Calculated properties

Q: What does harmonic transition-state theory on rev-vdW-DF2 give for cyclo[C(O)CCHCHCCCH2CH2]* → CHCHCC(O)CH2CH2CC* on Ir(100) (remark: this method missed its lab check on barriers)?
A: The log10 of the forward rate constant in s⁻¹ at 200 °C is 4.2, the log10 of the forward rate constant in s⁻¹ at 300 °C is 5.8, the log10 of the forward rate constant in s⁻¹ at 400 °C is 7.0 and the base-10 logarithm of the reverse reaction rate constant in s⁻¹ at 300 °C is -0.9.